Calculated properties

Task: estimate the PBE0-D3(BJ)//ωB97X-D3(BJ) result for gaseous Hf(tBu)(OMe)3 (name: (tert-butyl)trimethoxohafnium) (remark: not checked against measurements).
Answer: vertical ionization energy 7.65 eV and adiabatic ionization energy 6.83 eV